First-principles data

β-Ga2O3 [C2/m, No. 12], Cu replacing Ga (Cu_Ga), charge 0, spin 1, on the Ga site with 6 O at a mean 2.00 Å, about Cs symmetry, nucleus: Ga with 6 O at 1.94 to 2.08 Å, 3.04 Å from the atom with the most spin, mean of 2 alike; DD-PBE0 on HSE06 geometries (remark: the isotropic part lacks core polarization); Fermi contact term for ⁶⁹Ga: -16.9 MHz; axial hyperfine coupling constant b of ⁶⁹Ga (with A∥ = a + 2b): 0.41 MHz
hexagonal GaN, As replacing Ga (As_Ga), charge +1, spin 1/2, about C3v symmetry, nucleus: Ga with 4 N at 1.95 Å, 3.03 Å from the atom with the most spin; r2SCAN on HSE06 geometries (remark: this charge is never the stable one; the isotropic part lacks core polarization; in a test radical the isotropic part was over 25% off the all-electron value); Fermi contact term for ⁶⁹Ga: -9.67 MHz; axial hyperfine coupling constant b of ⁶⁹Ga (with A∥ = a + 2b): 0.50 MHz